Computed values

| Formula | Symmetry | Case | Theory | Remark | Result |
|---|---|---|---|---|---|
| GaAs (001) (clean, c(4x4) alpha phase) | - | reaction AsH3(g) → AsH2* + H* (dissociative adsorption; AsH2 goes to the Ga atom and H to the As atom) at the two atoms of one dimer (bare Ga and bare As), central dimer of the block, 1.28 nm² surface cell | RPBE//r2SCAN+rVV10 | not checked against measurements | adsorption energy of the reactant before it reacts (negative values mean binding) -0.12 eV; reaction energy with the separated reactants as the zero of energy, to the product -0.16 eV |
| amorphous In-Zn-O with In:Zn = 2:1 | - | Zn atom (bonded to 4 O; 3.75 Å from the defect) at an O vacancy holding one H (charge +1; as H on metal; the missing O was bonded to 3 In; nearest metals In at 1.8 Å, In at 2.1 Å, In at 3.5 Å, In at 3.6 Å and In at 3.6 Å) | LAK on r2SCAN geometries | such values missed their lab check; a learned potential made the glass; includes a lasting rearrangement of the glass | ⁶⁷Zn quadrupolar coupling constant C_Q 18.8 MHz |
| rock-salt ZrN Σ3 (22-1)/(001)[1-10] asymmetric tilt grain boundary | - | - | PBEsol | not checked against measurements; a lower structure may exist; the cut leaves faces that lie above the crystal's plain ones | work of separation (W_sep) 2.91 J m⁻² |
| amorphous InGaZnO₄ quenched at 270 K/ps | - | Zn atom (bonded to 4 O at 1.93 to 2.04 Å), defect-free quenched configuration #5 | LAK on r2SCAN geometries | such values missed their lab check; a learned potential made the glass | ⁶⁷Zn quadrupolar coupling constant C_Q 16.3 MHz |
| free-standing rs-MgO(110) (bulk space group Fm-3m, thickness of 10 cation layers) | - | 2×2 supercell, 2 NH₃ adsorbed on each surface per 50 Å² cell | r2SCAN+rVV10 | the same calculation in HSE06 missed its lab check; sensitive to the arrangement of H; the k-mesh can miss a band edge | ionisation energy I from bulk Ev (mean of top and bottom faces) 5.77 eV |
| isolated system of one neutral calcium atom and one neutral ruthenium atom | - | lowest state found, E(AB) − E(A) − E(B) | scalar-relativistic ωB97M-V | not checked against measurements | interaction energy at a separation of 0.25 Å 9226.6 eV; interaction energy at a separation of 0.3 Å 6144.7 eV; interaction energy at a separation of 0.35 Å 4182.1 eV; interaction energy at a separation of 0.4 Å 2904.1 eV; interaction energy at a separation of 0.45 Å 2086.8 eV; interaction energy at a separation of 0.5 Å 1538.3 eV |
| GeH₃⁻ + SiH₃ channel of dissociative attachment to GeH₃(SiH₃) in the gas phase | - | - | PBE0-D3(BJ)//ωB97X-D3(BJ) | not checked against measurements | thermochemical onset at 0 K 1.47 eV |
| decomposition of surface-bound CF₃C(O)₂CC(CF₃)O to surface-bound CF₃C(O)CC(CF₃)O and oxygen adatom on Rh(211) | - | - | harmonic transition-state theory on r2SCAN+rVV10//rev-vdW-DF2 | the same calculation in rev-vdW-DF2 missed its lab check on barriers; the slab's lower magnetic state isn't used | base-10 logarithm of the forward reaction rate constant in s⁻¹ at 200 °C 8.3; base-10 logarithm of the forward reaction rate constant in s⁻¹ at 300 °C 9.2; base-10 logarithm of the forward reaction rate constant in s⁻¹ at 400 °C 9.8; log10 of the reverse reaction rate per site in s⁻¹ at unit coverages and 300 °C 2.7 |
| isolated system of one neutral germanium atom and one neutral antimony atom | - | lowest state found, E(AB) − E(A) − E(B) | scalar-relativistic ωB97M-V | not checked against measurements | interaction energy at a separation of 1.3 Å 46.56 eV; interaction energy at a separation of 1.4 Å 29.91 eV; interaction energy at a separation of 1.5 Å 18.81 eV; interaction energy at a separation of 1.6 Å 11.31 eV; interaction energy at a separation of 1.8 Å 2.844 eV; interaction energy at a separation of 2 Å -0.769 eV |
| clean TiN(100) | - | reaction [C2H3O2]* + Zr(NMe2)4 → NMe2* + [C2H3O2]Zr(NMe2)3* (Zr(NMe2)4 = tetrakis(dimethylamido)zirconium) at a full inhibitor layer of acetic acid (bound by AcOH → C2H3O2* + ½ H2; 5.6 per nm²), at a gas pressure of 10 Pa, in a 1.78 nm² simulation cell | transition-state theory on rev-vdW-DF2//r2SCAN+rVV10 | not checked against measurements; a higher saddle may lie on the way; an unconfirmed saddle; its electronic state is in doubt; with estimated vibrations | Arrhenius activation energy referenced to the adsorbed state at 250 °C 2.17 eV; log10 k_fwd (k_fwd in s⁻¹, adsorbed reactant) at 250 °C -13.4; log10 of the one-way (forward) rate per site in s⁻¹ at 250 °C, with no reverse reaction -26.3 |
| bixbyite In₂O₃ | Ia-3, no. 206 | As dopant on an In site (AsIn), charge +2, on the In site with 6 O at 2.18 Å, atom: In with 6 O at 2.10 to 2.35 Å, 3.3 Å from the defect | r2SCAN ΔSCF | such values missed their lab check, which had only other elements | In 3d binding energy shift with respect to the corresponding site in the pristine bulk 0.84 eV; In 3d core-level binding energy shift relative to the average over In sites in the perfect crystal 0.86 eV; initial-state term of ΔEB(In 3d) (defective minus perfect crystal, same site) 0.86 eV; screening contribution to the In 3d binding-energy shift with respect to the corresponding site in the pristine crystal -0.02 eV |
| a bilayer of MoSSe (S-Mo-Se from the bottom) in AbA BaB stacking | - | sites lettered from the bottom, anions in capitals | r2SCAN+rVV10 | not checked against measurements | zone-center VBM energy with the top-side vacuum level set to zero -4.706 eV; VBM weight on layer 1 from the bottom 82 %; VBM weight on layer 2 from the bottom 18 %; K-valley conduction band edge Ec relative to the vacuum level on the upper side -3.832 eV; layer 1 contribution to the CBM (layers counted from the bottom) 0.00 %; layer 2 contribution to the CBM (layers counted from the bottom) 100 % |